{"formula": "ordered InAl₀.₅Ga₀.₅O₃", "sg": "R3", "case": "biaxially strained by -1% in the (0001) plane", "xc": "PBE+D3", "directionally averaged hole effective mass (harmonic mean) [mₑ]": 1.633}
{"formula": "ordered Zr₀.₂₅Ti₀.₇₅Si", "sg": "Pm", "case": "under uniaxial strain of -3.6% in the [100] direction, other dimensions fixed", "xc": "PBEsol", "computed VBM–CBM gap [eV]": 0.00}